Computed values

crystal; system; theory; remark; shortest Al(adsorbate)-N(surface) bond length [Å]; shortest N-H···Cl hydrogen bond length, from surface H to acceptor Cl [Å]; largest change in d(Al–Cl) from the free to the adsorbed molecule [Å]; largest change in d(Al–C) from the free to the adsorbed molecule [Å]
AlMe2Cl adsorbed on α-cristobalite SiO2(101) with 4.9 NH2 per nm²; coverage 0.61 × 10¹⁴ cm⁻², molecular state; r²SCAN+rVV10; the surface is metastable, as it has a lower form; 2.00; 2.56; 0.085; 0.036